Computed values

Compound & Symmetry & Method & Result \\
\hline
LiBi₈InTe₁₄ & P2/m & LDA & formation energy -0.28 eV/atom \\
PtNi₂ & P2/m & GGA-PBEsol & magnetization M 0.53 μB/atom \\